Within PET-OMat-S (machine-learned potential), LuIn$_{3}$GaN$_{5}$ (space group R3m) is found to have a lowest Γ-point phonon frequency excluding acoustic modes (imaginary reported as negative) of 44.82 1/cm, an average lattice thermal conductivity at 300 K of 33.17 W/(m·K), a 300 K lattice thermal conductivity (LTC) transverse to the c axis of 39.77 W/(m·K) and a mean κ$_{lat}$ of the monoisotopic crystal at T = 300 K of 33.60 W/(m·K).
Within PBEsol, BaIrPdO$_{6}$ (space group P312) ((0001) in-plane biaxial strain of -2.4%, no out-of-plane cell relaxation) is found to have a lowest Γ-point phonon frequency excluding acoustic modes (imaginary reported as negative) of 96.62 1/cm.
Within HSE06, Ag2ZnSiO4 (space group Pc) (-1% uniaxial strain along [001]) is found to have a lowest Γ-point phonon frequency excluding acoustic modes (imaginary reported as negative) of 46.15 1/cm.
TiNi$_{2}$P$_{2}$ (space group P$\bar{3}$m1) was studied in MACE-MPA-0 (machine-learned potential), where its lowest Γ-point phonon frequency excluding acoustic modes (imaginary reported as negative) equals 131.7 1/cm.
Within PBEsol, LiNb$_{3}$O$_{8}$ (space group Cm) (8 GPa) is found to have a lowest Γ-point phonon frequency excluding acoustic modes (imaginary reported as negative) of 73.13 1/cm, a ⟨ε$_{∞}$⟩ of 4.972 and a polarization-averaged long-wavelength refractive index of 2.230.
HgTaPd (space group P4/nmm) (same cell size and shape as HgHfPd) was studied in r2SCAN, where its lowest Γ-point phonon frequency excluding acoustic modes (imaginary reported as negative) equals 28.76 1/cm.
VRu$_{2}$Zn (space group P4/mmm) (under uniaxial strain of -1.5% in the [110] direction) was studied in r2SCAN, where its lowest Γ-point phonon frequency excluding acoustic modes (imaginary reported as negative) equals 70.46 1/cm.
thortveitite-type Mn$_{2}$As$_{2}$O$_{7}$ was studied in PET-OMat-S (machine-learned potential) (remark: not the ground state), where its lowest Γ-point phonon frequency excluding acoustic modes (imaginary reported as negative) equals -112.1 1/cm.
Within r2SCAN, InAl$_{2}$B$_{2}$As$_{5}$ (space group R3m) is found to have a lowest Γ-point phonon frequency excluding acoustic modes (imaginary reported as negative) of 40.76 1/cm.
Within r2SCAN, ordered Cd$_{0.2}$Zn$_{0.8}$Se$_{0.8}$Te$_{0.2}$ (space group R3m) (2 GPa) is found to have a lowest Γ-point phonon frequency excluding acoustic modes (imaginary reported as negative) of 22.90 1/cm.
Within PET-OMat-S (machine-learned potential), PbSi$_{2}$CGe$_{2}$ (space group P3m1) ((11$\bar{2}$0) in-plane biaxial strain of +3%, no out-of-plane cell relaxation) is found to have a lowest Γ-point phonon frequency excluding acoustic modes (imaginary reported as negative) of 56.07 1/cm.
LiO$_{2}$Cl (space group Cmcm) (3 GPa) was studied in LDA, where its lowest Γ-point phonon frequency excluding acoustic modes (imaginary reported as negative) equals 78.29 1/cm.
HgPb3Se3Te (space group R3m) was studied in HSE06, where its lowest Γ-point phonon frequency excluding acoustic modes (imaginary reported as negative) equals 30.22 1/cm.
IrCu$_{2}$Zn (space group I4/mmm) was studied in PBEsol, where its lowest Γ-point phonon frequency excluding acoustic modes (imaginary reported as negative) equals 134.2 1/cm, its basal-plane ρ$_{e}$-ph at 300 K equals 10.43 μΩ-cm, its phonon contribution to the c-axis resistivity at 300 K equals 11.79 μΩ-cm, its λ$_{e}$-ph equals 0.203 and its mean free path l$_{e}$ of conduction electrons at 300 K equals 10.41 nm.
NaGeO$_{6}$I (space group P312) (biaxial ε$_{∥}$ = -2%, (0001) plane) was studied in HSE06, where its lowest Γ-point phonon frequency excluding acoustic modes (imaginary reported as negative) equals 149.9 1/cm.
Within PBEsol, ZnInAlSe3Te (space group P1) is found to have a lowest Γ-point phonon frequency excluding acoustic modes (imaginary reported as negative) of 64.74 1/cm.